At the DFT (r2SCAN) level, VMn2Zn (Fm-3m) shows a ρ of 6.76 g/cc, a signed distance to the hull of all other phases (positive above) of -11 meV atom⁻¹, a cohesive energy of the solid of 3.33 eV/atom and a total density of states (TDOS) at E<sub>F</sub> of 0.52 per eV per atom. According to DFT (PBE), ZrSi2-type hafnium digermanide has a ρ of 9.87 g/cc, a signed distance to the hull of all other phases (positive above) of -46 meV atom⁻¹, a cohesive energy of the solid of 5.09 eV/atom and a total density of states (TDOS) at E<sub>F</sub> of 0.28 per eV per atom. At the r2SCAN+rVV10 level, potassium zinc oxide (K<sub>2</sub>ZnO<sub>2</sub>) (Ibam, orthorhombic) shows a modulus of rigidity of 15 GPa and a tensile modulus of 42 GPa. According to DFT (r2SCAN), sodium manganese indium sulfide (NaMnInS<sub>3</sub>) (P6<sub>3</sub>mc, hexagonal) has a total magnetic moment per atom of 0.00 μB per atom.